InGaZnO4 (space group P2/m), Mg on Zn's site next to interstitial O, with its cations ordered, in its lowest form at each charge by DFT-HSE06 (remark: the pair may not be bound; not checked against measurements) -> transition level above the valence band top at a hydrostatic volume change of -1.5% (0/-2) 2.654 eV, transition level above the valence band top at a hydrostatic volume change of +1.5% (0/-2) 2.701 eV, transition level above the valence band top at -2% biaxial strain in the (001) plane (0/-2) 2.806 eV, transition level above the valence band top at +2% biaxial strain in the (001) plane (0/-2) 2.500 eV, transition level above the valence band top at -1% strain under uniaxial stress along [100] (0/-2) 2.686 eV, transition level above the valence band top at +1% strain under uniaxial stress along [100] (0/-2) 2.675 eV
CaF₂ (space group Fm3̄m, No. 225), F–H defect pair (Fᵢ–Hᵢ), global-minimum configuration found for each charge state by DFT-HSE06 (remark: the supercell may bias an open shell's anisotropy; not checked against measurements) -> transition level above the valence band top at a hydrostatic volume change of -1.5% (+1/0) 0.688 eV, transition level above the valence band top at a hydrostatic volume change of +1.5% (+1/0) 0.778 eV, transition level above the valence band top at -2% biaxial strain in the (001) plane in the most favourable orientation (+1/0) 0.608 eV, transition level above the valence band top at +2% biaxial strain in the (001) plane in the most favourable orientation (+1/0) 0.721 eV, transition level above the valence band top at -1% strain under uniaxial stress along [110] in the most favourable orientation (+1/0) 0.731 eV, transition level above the valence band top at +1% strain under uniaxial stress along [110] in the most favourable orientation (+1/0) 0.749 eV
C (space group Fd3̄m, No. 227), Al–O defect pair (Al_C–O_C), global-minimum configuration found for each charge state by DFT-HSE06 -> transition level above the valence band top at a hydrostatic volume change of -1.5% (+1/0) 1.103 eV, transition level above the valence band top at a hydrostatic volume change of +1.5% (+1/0) 1.009 eV, transition level above the valence band top at -2% biaxial strain in the (001) plane in the most favourable orientation (+1/0) 0.754 eV, transition level above the valence band top at +2% biaxial strain in the (001) plane in the most favourable orientation (+1/0) 0.578 eV, transition level above the valence band top at -1% strain under uniaxial stress along [110] in the most favourable orientation (+1/0) 0.994 eV, transition level above the valence band top at +1% strain under uniaxial stress along [110] in the most favourable orientation (+1/0) 0.877 eV
monoclinic Ga₂O₃, Mg atom occupying a Ga lattice site, global-minimum configuration found for each charge state by DFT-HSE06 (remark: the supercell may bias an open shell's anisotropy; not checked against measurements) -> transition level above the valence band top at a hydrostatic volume change of -1.5% (0/-1) 0.783 eV, transition level above the valence band top at a hydrostatic volume change of +1.5% (0/-1) 0.812 eV, transition level above the valence band top at -2% biaxial strain in the (001) plane (0/-1) 0.776 eV, transition level above the valence band top at +2% biaxial strain in the (001) plane (0/-1) 0.711 eV, transition level above the valence band top at -1% strain under uniaxial stress along [100] (0/-1) 0.798 eV, transition level above the valence band top at +1% strain under uniaxial stress along [100] (0/-1) 0.793 eV
ferroelectric orthorhombic HfO₂, O–O defect pair (Oᵢ–Oᵢ), global-minimum configuration found for each charge state by DFT-HSE06 (remark: not checked against measurements) -> transition level above the valence band top at a hydrostatic volume change of -1.5% (+2/0) 1.008 eV, transition level above the valence band top at a hydrostatic volume change of +1.5% (+2/0) 1.107 eV, transition level above the valence band top at -2% biaxial strain in the (001) plane (+2/0) 0.879 eV, transition level above the valence band top at +2% biaxial strain in the (001) plane (+2/0) 1.225 eV, transition level above the valence band top at -1% strain under uniaxial stress along [100] (+2/0) 1.024 eV, transition level above the valence band top at +1% strain under uniaxial stress along [100] (+2/0) 1.088 eV
4H-SiC (space group P6₃mc, No. 186), Mn atom occupying a Si lattice site, global-minimum configuration found for each charge state by DFT-HSE06 (remark: not checked against measurements) -> transition level above the valence band top at a hydrostatic volume change of -1.5% (+1/0) 1.091 eV, transition level above the valence band top at a hydrostatic volume change of +1.5% (+1/0) 1.008 eV, transition level above the valence band top at -2% biaxial strain in the (001) plane (+1/0) 0.924 eV, transition level above the valence band top at +2% biaxial strain in the (001) plane (+1/0) 0.995 eV, transition level above the valence band top at -1% strain under uniaxial stress along [100] (+1/0) 0.971 eV, transition level above the valence band top at +1% strain under uniaxial stress along [100] (+1/0) 1.019 eV
tetragonal GeO₂, Ru atom occupying a Ge lattice site, global-minimum configuration found for each charge state by DFT-HSE06 (remark: the supercell may bias an open shell's anisotropy; not checked against measurements) -> transition level above the valence band top at a hydrostatic volume change of -1.5% (+1/0) 0.873 eV, transition level above the valence band top at a hydrostatic volume change of +1.5% (+1/0) 0.893 eV, transition level above the valence band top at -2% biaxial strain in the (001) plane (+1/0) 0.827 eV, transition level above the valence band top at +2% biaxial strain in the (001) plane (+1/0) 0.987 eV, transition level above the valence band top at -1% strain under uniaxial stress along [100] (+1/0) 0.879 eV, transition level above the valence band top at +1% strain under uniaxial stress along [100] (+1/0) 0.900 eV
baddeleyite (ZrO₂), Rh atom occupying a Zr lattice site, global-minimum configuration found for each charge state by DFT-HSE06 (remark: not checked against measurements) -> transition level above the valence band top at a hydrostatic volume change of -1.5% (-1/-3) 4.125 eV, transition level above the valence band top at a hydrostatic volume change of +1.5% (-1/-3) 3.983 eV, transition level above the valence band top at -2% biaxial strain in the (001) plane (-1/-3) 4.439 eV, transition level above the valence band top at +2% biaxial strain in the (001) plane (-1/-3) 3.754 eV, transition level above the valence band top at -1% strain under uniaxial stress along [100] (-1/-3) 4.099 eV, transition level above the valence band top at +1% strain under uniaxial stress along [100] (-1/-3) 4.001 eV
HfZrO₄ (space group Pc, No. 7), O–O defect pair (Oᵢ–Oᵢ), ordered alloy, lowest-energy configuration for each charge state by DFT-HSE06 (remark: not checked against measurements) -> transition level above the valence band top at a hydrostatic volume change of -1.5% (+2/0) 1.038 eV, transition level above the valence band top at a hydrostatic volume change of +1.5% (+2/0) 1.143 eV, transition level above the valence band top at -2% biaxial strain in the (001) plane (+2/0) 0.911 eV, transition level above the valence band top at +2% biaxial strain in the (001) plane (+2/0) 1.274 eV, transition level above the valence band top at -1% strain under uniaxial stress along [100] (+2/0) 1.053 eV, transition level above the valence band top at +1% strain under uniaxial stress along [100] (+2/0) 1.125 eV
theta-Al₂O₃ (space group C2/m, No. 12), F–vacancy defect pair (F_O–V_Al), global-minimum configuration found for each charge state by DFT-HSE06 (remark: the supercell may bias an open shell's anisotropy; not checked against measurements) -> transition level above the valence band top at a hydrostatic volume change of -1.5% (-1/-2) 1.828 eV, transition level above the valence band top at a hydrostatic volume change of +1.5% (-1/-2) 1.792 eV, transition level above the valence band top at -2% biaxial strain in the (001) plane (-1/-2) 1.700 eV, transition level above the valence band top at +2% biaxial strain in the (001) plane (-1/-2) 1.839 eV, transition level above the valence band top at -1% strain under uniaxial stress along [100] (-1/-2) 1.862 eV, transition level above the valence band top at +1% strain under uniaxial stress along [100] (-1/-2) 1.754 eV
diamond cubic Si (space group Fd3̄m, No. 227), W interstitial, global-minimum configuration found for each charge state by DFT-HSE06 -> transition level above the valence band top at a hydrostatic volume change of -1.5% (+1/0) 0.340 eV, transition level above the valence band top at a hydrostatic volume change of +1.5% (+1/0) 0.382 eV, transition level above the valence band top at -2% biaxial strain in the (001) plane in the most favourable orientation (+1/0) 0.235 eV, transition level above the valence band top at +2% biaxial strain in the (001) plane in the most favourable orientation (+1/0) 0.233 eV, transition level above the valence band top at -1% strain under uniaxial stress along [110] in the most favourable orientation (+1/0) 0.280 eV, transition level above the valence band top at +1% strain under uniaxial stress along [110] in the most favourable orientation (+1/0) 0.332 eV
zinc-blende SiGe (space group F4̄3m, No. 216), N atom occupying a Si lattice site, ordered alloy, lowest-energy configuration for each charge state by DFT-HSE06 (remark: not checked against measurements) -> transition level above the valence band top at a hydrostatic volume change of -1.5% (+1/0) 0.496 eV, transition level above the valence band top at a hydrostatic volume change of +1.5% (+1/0) 0.489 eV, transition level above the valence band top at -2% biaxial strain in the (001) plane in the most favourable orientation (+1/0) 0.388 eV, transition level above the valence band top at +2% biaxial strain in the (001) plane in the most favourable orientation (+1/0) 0.304 eV, transition level above the valence band top at -1% strain under uniaxial stress along [110] in the most favourable orientation (+1/0) 0.420 eV, transition level above the valence band top at +1% strain under uniaxial stress along [110] in the most favourable orientation (+1/0) 0.447 eV
wurtzite GaN (space group P63mc), Ga on N's site, in its lowest form at each charge by DFT-HSE06 (remark: not checked against measurements) -> transition level above the valence band top at a hydrostatic volume change of -1.5% (0/-1) 2.730 eV, transition level above the valence band top at a hydrostatic volume change of +1.5% (0/-1) 2.675 eV, transition level above the valence band top at -2% biaxial strain in the (001) plane (0/-1) 2.794 eV, transition level above the valence band top at +2% biaxial strain in the (001) plane (0/-1) 2.404 eV, transition level above the valence band top at +1% strain under uniaxial stress along [100] in the most favourable orientation (0/-1) 2.606 eV
B3 AlAs, H interstitial, global-minimum configuration found for each charge state by DFT-HSE06 (remark: not checked against measurements) -> transition level above the valence band top at a hydrostatic volume change of -1.5% (+1/-1) 1.003 eV, transition level above the valence band top at a hydrostatic volume change of +1.5% (+1/-1) 1.078 eV, transition level above the valence band top at +2% biaxial strain in the (001) plane in the most favourable orientation (+1/-1) 0.966 eV, transition level above the valence band top at -1% strain under uniaxial stress along [110] in the most favourable orientation (+1/-1) 0.959 eV, transition level above the valence band top at +1% strain under uniaxial stress along [110] in the most favourable orientation (+1/-1) 1.023 eV
α-quartz SiO₂ (space group P3₂21, No. 154), F–P defect pair (F_O–P_Si), global-minimum configuration found for each charge state by DFT-HSE06 (remark: not checked against measurements) -> transition level above the valence band top at a hydrostatic volume change of -1.5% (0/-2) 7.383 eV, transition level above the valence band top at a hydrostatic volume change of +1.5% (0/-2) 7.415 eV, transition level above the valence band top at -2% biaxial strain in the (001) plane (0/-2) 7.380 eV, transition level above the valence band top at +2% biaxial strain in the (001) plane (0/-2) 7.390 eV, transition level above the valence band top at -1% strain under uniaxial stress along [100] in the most favourable orientation (0/-2) 7.395 eV, transition level above the valence band top at +1% strain under uniaxial stress along [100] in the most favourable orientation (0/-2) 7.376 eV
wurtzite AlN (space group P63mc), vacancy of Al, in its lowest form at each charge by DFT-HSE06 (remark: not checked against measurements) -> transition level above the valence band top at a hydrostatic volume change of -1.5% (-2/-3) 2.871 eV, transition level above the valence band top at a hydrostatic volume change of +1.5% (-2/-3) 2.820 eV, transition level above the valence band top at -2% biaxial strain in the (001) plane (-2/-3) 3.206 eV, transition level above the valence band top at +2% biaxial strain in the (001) plane (-2/-3) 2.507 eV, transition level above the valence band top at -1% strain under uniaxial stress along [100] in the most favourable orientation (-2/-3) 2.924 eV, transition level above the valence band top at +1% strain under uniaxial stress along [100] in the most favourable orientation (-2/-3) 2.798 eV
hexagonal La₂O₃, Ni atom occupying a La lattice site, global-minimum configuration found for each charge state by DFT-HSE06 (remark: the supercell may bias an open shell's anisotropy; not checked against measurements) -> transition level above the valence band top at a hydrostatic volume change of -1.5% (0/-1) 1.694 eV, transition level above the valence band top at a hydrostatic volume change of +1.5% (0/-1) 1.673 eV, transition level above the valence band top at -2% biaxial strain in the (001) plane (0/-1) 1.791 eV, transition level above the valence band top at +2% biaxial strain in the (001) plane (0/-1) 1.504 eV, transition level above the valence band top at -1% strain under uniaxial stress along [100] in the most favourable orientation (0/-1) 1.645 eV, transition level above the valence band top at +1% strain under uniaxial stress along [100] in the most favourable orientation (0/-1) 1.641 eV
β-Si₃N₄, Ta atom occupying a Si lattice site, global-minimum configuration found for each charge state by DFT-HSE06 (remark: the spin is unsure; the supercell may bias an open shell's anisotropy; not checked against measurements) -> transition level above the valence band top at a hydrostatic volume change of -1.5% (0/-1) 4.343 eV, transition level above the valence band top at a hydrostatic volume change of +1.5% (0/-1) 4.290 eV, transition level above the valence band top at -2% biaxial strain in the (001) plane (0/-1) 4.430 eV, transition level above the valence band top at +2% biaxial strain in the (001) plane (0/-1) 4.243 eV, transition level above the valence band top at -1% strain under uniaxial stress along [100] in the most favourable orientation (0/-1) 4.315 eV, transition level above the valence band top at +1% strain under uniaxial stress along [100] in the most favourable orientation (0/-1) 4.277 eV
bixbyite In₂O₃, Ru atom occupying an In lattice site, global-minimum configuration found for each charge state by DFT-HSE06 (remark: the supercell may bias an open shell's anisotropy; not checked against measurements) -> transition level above the valence band top at a hydrostatic volume change of -1.5% (+1/0) 2.477 eV, transition level above the valence band top at a hydrostatic volume change of +1.5% (+1/0) 2.464 eV, transition level above the valence band top at -2% biaxial strain in the (001) plane in the most favourable orientation (+1/0) 2.448 eV, transition level above the valence band top at +2% biaxial strain in the (001) plane in the most favourable orientation (+1/0) 2.457 eV, transition level above the valence band top at -1% strain under uniaxial stress along [110] in the most favourable orientation (+1/0) 2.475 eV, transition level above the valence band top at +1% strain under uniaxial stress along [110] in the most favourable orientation (+1/0) 2.468 eV
cubic InP (space group F4̄3m, No. 216), Cu atom occupying an In lattice site, global-minimum configuration found for each charge state by DFT-HSE06 -> transition level above the valence band top at a hydrostatic volume change of -1.5% (0/-1) 0.200 eV, transition level above the valence band top at a hydrostatic volume change of +1.5% (0/-1) 0.203 eV, transition level above the valence band top at -2% biaxial strain in the (001) plane in the most favourable orientation (0/-1) 0.198 eV, transition level above the valence band top at +2% biaxial strain in the (001) plane in the most favourable orientation (0/-1) 0.033 eV, transition level above the valence band top at -1% strain under uniaxial stress along [110] in the most favourable orientation (0/-1) 0.140 eV, transition level above the valence band top at +1% strain under uniaxial stress along [110] in the most favourable orientation (0/-1) 0.185 eV
sinoite (Si₂N₂O), Sn atom occupying a Si lattice site, global-minimum configuration found for each charge state by DFT-HSE06 (remark: a doubtful state; not checked against measurements) -> transition level above the valence band top at a hydrostatic volume change of -1.5% (0/-2) 4.810 eV, transition level above the valence band top at a hydrostatic volume change of +1.5% (0/-2) 4.730 eV, transition level above the valence band top at -2% biaxial strain in the (001) plane (0/-2) 4.895 eV, transition level above the valence band top at +2% biaxial strain in the (001) plane (0/-2) 4.748 eV, transition level above the valence band top at -1% strain under uniaxial stress along [100] (0/-2) 4.776 eV, transition level above the valence band top at +1% strain under uniaxial stress along [100] (0/-2) 4.744 eV
rock-salt MgO, N–vacancy defect pair (N_O–V_O), global-minimum configuration found for each charge state by DFT-HSE06 (remark: the supercell may bias an open shell's anisotropy; not checked against measurements) -> transition level above the valence band top at a hydrostatic volume change of -1.5% (0/-1) 4.338 eV, transition level above the valence band top at a hydrostatic volume change of +1.5% (0/-1) 4.296 eV, transition level above the valence band top at -2% biaxial strain in the (001) plane in the most favourable orientation (0/-1) 4.308 eV, transition level above the valence band top at +2% biaxial strain in the (001) plane in the most favourable orientation (0/-1) 4.247 eV, transition level above the valence band top at -1% strain under uniaxial stress along [110] in the most favourable orientation (0/-1) 4.301 eV, transition level above the valence band top at +1% strain under uniaxial stress along [110] in the most favourable orientation (0/-1) 4.264 eV
cubic BAs (space group F-43m), As on B's site next to interstitial H, in its lowest form at each charge by DFT-HSE06 (remark: not checked against measurements) -> transition level above the valence band top at a hydrostatic volume change of -1.5% (0/-1) 1.669 eV, transition level above the valence band top at a hydrostatic volume change of +1.5% (0/-1) 1.663 eV, transition level above the valence band top at -2% biaxial strain in the (001) plane in the most favourable orientation (0/-1) 1.534 eV, transition level above the valence band top at -1% strain under uniaxial stress along [110] in the most favourable orientation (0/-1) 1.598 eV, transition level above the valence band top at +1% strain under uniaxial stress along [110] in the most favourable orientation (0/-1) 1.618 eV